| Compound | Space group | Theory | C13 [GPa] | C33 [GPa] | C44 [GPa] | Drude plasma energy ħω_p averaged over directions [eV] | in-plane Drude plasma frequency [eV] | c-axis Drude plasma frequency [eV] |
|---|---|---|---|---|---|---|---|---|
| TiZn2Ga | No. 123 | DFT-PBEsol | 72.78 | 200.1 | 85.21 | 4.636 | 4.827 | 4.229 |